At the r²SCAN+rVV10 level, RbNaTe (space group No. 129) shows a magnetic moment per atom of 0.00 μB per atom. According to r²SCAN+rVV10, HgIF (space group No. 187) has a magnetic moment per atom of 0.00 μB per atom. According to DFT (r2SCAN), CaLa₂SnO₆ (space group No. 14) has a magnetic moment per atom of 0.00 μB per atom. According to DFT (PBEsol), LuPt₂In (space group No. 225) has a magnetic moment per atom of 0.00 μB per atom.